Simulation summary

Ir 2-mer on clean Si(100) reconstructed p(2×2) with buckled dimers, minimum-energy geometry found, adsorbate–surface reaction allowed | r2SCAN+rVV10 (remark: this method missed its lab check; may include a change of the surface itself; an atom lies within the surface; it reacts with the surface, and a lower structure may well be missing) | energy gain per atom on clustering of isolated adatoms (positive if clustering is favourable): 0.05 eV | energy per metal atom referenced to the bulk phase of the metal: 0.12 eV
Ta cluster of 2 atoms on β-Si3N4(10-10) carrying 4.5 NH2/nm² and 4.5 NH/nm², most stable cluster geometry obtained, surface reaction not included | rev-vdW-DF2 (remark: the same calculation in r2SCAN+rVV10 missed its lab check; may include a change of the surface itself; rests on an intact structure that is metastable against reacting with the surface) | energy gain per atom on clustering of isolated adatoms (positive if clustering is favourable): 1.83 eV | energy cost of splitting off one atom as an isolated adatom: 3.66 eV | energy per metal atom referenced to the bulk phase of the metal: 4.61 eV | average binding energy per atom of the supported cluster, free-atom reference (positive = bound): 3.65 eV